compound  space group  functional  Fermi velocity [10⁵ m/s]
hexagonal yttrium nickel arsenide Y2Ni12As7  P-6  r2SCAN  2.00